{"formula": "amorphous InGaZnO4 (cooled at 3 K/ps)", "case": "O vacancy holding one H (charge -1; with two electrons trapped on metals)", "xc": "DFT (r2SCAN)", "remark": "not checked against measurements; a learned potential made the glass; without the cell's charged background, about 0.2 eV higher per unit of positive charge; with the core hole its sign may differ; some sites may ionize in a larger cell; some sites include a lasting rearrangement of the glass; most sites are probably less stable than at charge +1", "initial-state O 1s binding energy shift (averaged over O atoms within 4 Å of the defect, relative to the same atoms in the defect-free structure, mean of 19 sites) [eV]": -0.10, "initial-state O 1s BE shift (avg. over O within 4 Å of the defect vs. same atoms without it, min. of 19 sites) [eV]": -0.21, "initial-state O 1s binding energy shift (averaged over O atoms within 4 Å of the defect, relative to the same atoms in the defect-free structure, maximum of 19 sites) [eV]": 0.09}